Calculated properties

Within r2SCAN+rVV10, PaO₂Cl in No. 63 is found to have a calculated minimum vertical gap between the valence and conduction bands of 2.53 eV.
ThCm₂O₅ in No. 166 was studied in HSE06, where its calculated minimum vertical gap between the valence and conduction bands equals 4.98 eV.